crystal & case & method & remark & minimum bond distance r$_{min}$(P–O) [Å] & longest P–O bond [Å] & P–C bond length [Å] & perpendicular height above the outermost heavy atom of the adsorbate-free substrate [Å] \\
\hline
amorphous Al$_2$O$_3$ surface at a coverage of 7.2 OH per nm² & P atom (bonded to 3 O and C) of intact adsorbed BuPO3H2, coverage 0.45 per nm² & r2SCAN+rVV10 & one small patch, and a learned potential made the glass; the surface is metastable, as it has a lower form & 1.51 & 1.59 & 1.78 & 0.8 \\